According to LAK, orthorhombic SnGe (Pmma, No. 51) (uniaxially strained by +1.6% along [100], zero transverse strain) has a theoretical band gap of 0.00 eV.
At the PET-MAD-S 1.6 (machine-learned potential) level, monoclinic RuRh (C2/m, No. 12) shows a volume of 13.6 A^3/atom.